According to r²SCAN, Ti₅Si₃C (P6₃/mcm) has an electron-phonon resistivity at 300 K along the direction of highest conductivity of 37.30 μΩ·cm. At the r²SCAN level, AgSb2As (P4mm) shows a heat of formation of 0.1 eV/atom. At the phonons at Γ and the response to a field (r2SCAN+rVV10) level, Pb4AsP3 (P-3) (temperature: 600, bands: hse06, carriers: holes, doping: 19) shows a static relative permittivity supplied to AMSET of 18.3 and an effective polar optical phonon energy of 21 meV. According to r2SCAN+rVV10, Bi₂O₃F (Pn-3m) has an a-axis plasma energy ħω_p of 1.88 eV, an ω_p (E ∥ b) of 1.88 eV, an unscreened plasma frequency along c of 1.88 eV and a largest plasma energy ħω_p along any direction of 1.88 eV.